K4OBr2 (I4/mmm), neutral K interstitial, 35-atom cell, from the pure elements
functional: DFT-PBEsol
formation energy: 1.08 eV

Ga2Al3BAs6 (Pm), neutral gallium vacancy (site 1 of 2), 24-site supercell, all Δμ = 0 relative to the elemental phases
functional: DFT (LDA)
remark: doubtful: it includes the strain energy of another functional's geometry
formation energy: 2.47 eV

Sc2TiGa9 (P4/mmm), neutral titanium on the gallium site (site 3 of 4), 24-site supercell, all Δμ = 0 relative to the elemental phases
functional: DFT-PBEsol
formation energy: 0.40 eV

HfMoSb4 (Cm), neutral antimony interstitial, 48-site supercell, all Δμ = 0 relative to the elemental phases
functional: optB88-vdW
remark: doubtful: it includes the strain energy of another functional's geometry
formation energy: 4.90 eV

FeCo3Ni3 (P63/m), neutral cobalt vacancy, 28-site supercell, all Δμ = 0 relative to the elemental phases
functional: DFT (r2SCAN)
formation energy: 2.03 eV

Sr2TeBr2 (R-3m), neutral hydrogen at an interstitial site, 35-site supercell, all Δμ = 0 relative to the elemental phases
functional: BLYP+D3
remark: doubtful: it includes the strain energy of another functional's geometry
formation energy: 1.68 eV

Ta2Pd (P4/nmm), neutral boron at an interstitial site, in the tantalum-rich limit, using a cell of 24 atoms
functional: r2SCAN+SOC
remark: doubtful: it includes the strain energy of another functional's geometry
formation energy: 0.43 eV

cerium monoxide (Fm-3m), neutral oxygen vacancy, in the cerium-rich limit, using a cell of 32 atoms
functional: DFT (r2SCAN)
formation energy: 0.92 eV

Pd6AgBi (P4/mmm), neutral nitrogen at an interstitial site, 32-site supercell, all Δμ = 0 relative to the elemental phases
functional: hybrid DFT (HSE06)
remark: doubtful: it includes the strain energy of another functional's geometry
formation energy: 2.57 eV

Hf6PtIn2 (P-62m), neutral indium vacancy, 27-site supercell, all Δμ = 0 relative to the elemental phases
functional: r2SCAN+D3(BJ)
formation energy: 3.01 eV

Sr3In7Ga4 (P-1), neutral strontium on the indium site (5-fold site), 28-site supercell, all Δμ = 0 relative to the elemental phases
functional: DFT-PBEsol
remark: doubtful: a reported test of magnetic order or of stability may not show what is said of it
formation energy: 0.43 eV

CsPbIrH6 (P3m1), neutral cesium vacancy, 72-site supercell, all Δμ = 0 relative to the elemental phases
functional: hybrid DFT (HSE06)
remark: doubtful: it includes the strain energy of another functional's geometry
formation energy: 2.97 eV

CaAsN (P21/m), neutral nitrogen vacancy, 48-site supercell, all Δμ = 0 relative to the elemental phases
functional: PET-OMat-S (machine-learned potential)
formation energy: 0.40 eV

WMo3C2 (P2), neutral Mo interstitial, 24-atom cell, from the pure elements
functional: r2SCAN+SOC
remark: doubtful: it includes the strain energy of another functional's geometry
formation energy: 6.30 eV

KNaHg2Br6 (R-3), neutral mercury vacancy, 40-site supercell, all Δμ = 0 relative to the elemental phases
functional: DFT (r2SCAN)
formation energy: 3.34 eV

HfZrCSb (P63mc), neutral antimony interstitial, 32-site supercell, all Δμ = 0 relative to the elemental phases
functional: PET-OMAD-S (machine-learned potential)
formation energy: 6.97 eV

AlPS2Se2 (P222), neutral S-on-Se antisite, 24-atom cell, from the pure elements
functional: PBEsol+D3(BJ)
remark: doubtful: it includes the strain energy of another functional's geometry
formation energy: -0.56 eV

Ti4SnTe8 (R-3m), neutral Ti vacancy (site 2 of 2), 26-atom cell, from the pure elements
functional: vdW-DF2
remark: doubtful: it includes the strain energy of another functional's geometry
formation energy: 2.08 eV

MgTi5Ni6 (C2/m), neutral magnesium on the titanium site (site 3 of 3), 24-site supercell, all Δμ = 0 relative to the elemental phases
functional: PET-OMat-S (machine-learned potential)
formation energy: -0.09 eV

Ir3NiB3 (R-3), neutral nickel vacancy, 28-site supercell, all Δμ = 0 relative to the elemental phases
functional: SOGGA
remark: doubtful: it includes the strain energy of another functional's geometry
formation energy: 2.14 eV

Mg3MnO4 (Cmmm), neutral Mg vacancy (site 2 of 2), 32-atom cell, from the pure elements
functional: r2SCAN+rVV10
formation energy: 4.09 eV

Ca5Pd2Ge (Fmmm), neutral calcium vacancy (site 1 of 3), 32-site supercell, all Δμ = 0 relative to the elemental phases
functional: PET-OMat-S (machine-learned potential)
remark: doubtful: a label or description may not fit the structure that was computed
formation energy: 1.08 eV

Pd3AuTe8 (C2/m), neutral Te vacancy (site 3 of 3), 36-atom cell, from the pure elements
functional: r2SCAN+rVV10
formation energy: 1.36 eV

Ca2IrB (R3m), neutral iridium vacancy, 28-site supercell, all Δμ = 0 relative to the elemental phases
functional: vdW-DF
remark: doubtful: it includes the strain energy of another functional's geometry
formation energy: 2.69 eV